Simulation summary

[DFT-r2SCAN] Sc₂NSe [#194]: volume = 15.4 Å³ per atom
[DFT-r2SCAN] TlAsTe2 [Cc]: formation energy = -0.13 eV per atom
[r2SCAN with independent particles and HSE06's gap, where absorption reaches 1 per μm] Sn₂SbSF₅ [#6]: photon energy at which absorption reaches 1 per μm = 2.84 eV
[DFT-r2SCAN] CuS (copper(II) sulfide) [#8]: energy above competing phases = 12 meV/atom, cohesive energy = 3.71 eV/atom, states at Fermi level = 0.28 per eV per atom; vs lab value: CuS (P63/mmc): cohesive energy = 668 kJ/mol (heats of formation)